Simulation summary

Task: estimate the r²SCAN result for a Zn atom (with a share of the trapped electrons; neighbours O at 1.84 and 1.98 Å; nearest metal Ga at 2.45 Å; 1.33 Å from the defect) at an O vacancy (charge 0; the missing O was bonded to 1 In, 1 Ga and 1 Zn; nearest metals Zn at 1.3 Å, Ga at 2.0 Å, In at 2.4 Å, Ga at 3.2 Å and Ga at 3.5 Å) in amorphous InGaZnO4 (cooled at 270 K/ps) (remark: such values missed their lab check; a learned potential made the glass).
Answer: zinc-67 quadrupolar coupling C_Q 46.6 MHz and asymmetry η_Q of the quadrupole coupling tensor 0.62